Q: What does PBE0-D3(BJ) give for the gas-phase reaction GeH2Et2 → GeH2Et + Et?
A: The reactant Ge-C distance to the leaving group is 1.957 Å, the summed Wiberg-Mayer bond order to the departing ligand is 0.93, the compliance-based force constant of the bond that breaks is 250 N/m, the q_Bader(leaving ligand) in the reactant is -0.36 e and the electronic dissociation energy to unrelaxed fragments is 353 kJ/mol.

Task: estimate the PBE0-D3(BJ) result for the gas-phase reaction Ge(iPr)4 → Ge(iPr)3 + iPr.
Answer: reactant Ge-C distance to the leaving group 1.983 Å, summed Wiberg-Mayer bond order to the departing ligand 0.87, compliance-based force constant of the bond that breaks 226 N/m, q_Bader(leaving ligand) in the reactant -0.38 e and electronic dissociation energy to unrelaxed fragments 340 kJ/mol

Q: What does PBE0-D3(BJ) give for the gas-phase reaction GeMe2(NH2)2 → GeMe(NH2)2 + Me?
A: The reactant Ge-C distance to the leaving group is 1.936 Å, the summed Wiberg-Mayer bond order to the departing ligand is 0.90, the compliance-based force constant of the bond that breaks is 272 N/m, the q_Bader(leaving ligand) in the reactant is -0.38 e and the electronic dissociation energy to unrelaxed fragments is 390 kJ/mol.